the Si vacancy-4H complex in the near-interface region of SiO2 on strained Si0.75Ge0.25(001) matched to Si (at a depth of 3.5 Å in the Si0.75Ge0.25 from interface 1) was studied in r2SCAN (remark: one site in one model; a nearby site is lower; a lower state of another sort isn't counted; includes a wider rearrangement of the stack; not checked against measurements), where its binding energy (positive if bound) relative to 4 separate atoms of interstitial H 8.3 Å into the Si0.75Ge0.25 (Fermi level at the VBM of Si0.75Ge0.25) equals 7.87 eV and its binding energy (positive if bound) relative to 4 separate atoms of interstitial H 8.3 Å into the Si0.75Ge0.25 (Fermi level at mid-gap of Si0.75Ge0.25) equals 8.66 eV.